Calculated properties

Within DFT (r2SCAN), Ba$_6$ZnRu$_2$O$_{12}$ [C2/m, #12] (evaluated at temperature T = 600 K) is found to have a median mean free path Λ of thermal energy carriers of 20 nm, a median v$_g$ (heat carriers) of 2.5 km/s and a median heat-carrier lifetime of 6.0 ps.
ordered BaHf$_{0.5}$Ti$_{0.5}$N$_2$ [P4mm, #99] (evaluated at temperature T = 300 K) was studied in DFT (r2SCAN), where its median mean free path Λ of thermal energy carriers equals 23 nm, its median v$_g$ (heat carriers) equals 2.3 km/s and its median heat-carrier lifetime equals 11 ps.